Simulation summary

With r2SCAN ΔSCF on r2SCAN+rVV10 geometries, we obtain for an S atom (bonded to 2 O, and to 2 Ru of the surface) of intact adsorbed SO2 on (2×2)-O_hcp/Ru(0001) at θ_O = 0.25 (surface concentration Γ = 0.99 nm⁻²) a core-level S 2p3/2 binding energy (from the Fermi level, calibrated to one measured line) of 164.88 eV.
Calculations on an S atom (bonded to 2 O, and to Mo of the surface) of intact adsorbed SO2 on pristine molybdenum (110) substrate (surface concentration Γ = 0.89 nm⁻²) with PBEsol ΔSCF on r2SCAN+rVV10 geometries (remark: at best metastable, as a reacted form is lower) yield a core-level S 2p3/2 binding energy (from the Fermi level, calibrated to one measured line) of 164.21 eV.